Simulation summary

crystal; space group; system; functional; remark; density of states within about 0.4 eV of the Fermi level [states/eV per atom]; spin polarisation near the Fermi level [%]; net spin moment of the cell [μB]; largest spin moment on one atom [μB]
tetragonal NiCr2Te4; I41/amd, #141; Mg at the Cr position (Mg_Cr), site fraction 1/8; DFT (r2SCAN); doubtful; 0.499; 39.21; 14.98; 3.220